DFT results

crystal	symmetry	system	theory	mean atomic volume [Å³/atom]
C₆H₄BrPO₂	P1	P = 2 GPa	MACE-MPA-0+D3(BJ) (machine-learned potential)	12.3
WLiAgO₄	I-4	-	WC	15.9
Ca2Sr2SiGe	P-4m2	-	PET-MAD-S 1.6 (machine-learned potential)	33.9
MgCu2TiS4	I-4	-	HSE06	19.8